Calculated properties

Bi$_{3}$AsS$_{3}$ in P2$_{1}$/m, No. 11, (010)-oriented surface, t$_{film}$ = 10.3 Å by r2SCAN+D3(BJ) -> calculated E$_{g}$^dir 0.212 eV